triclinic LaFe4Al8 [No. 1], element: Fe / r2SCAN, calibrated / isomer shift of ⁵⁷Fe: 0.19 mm/s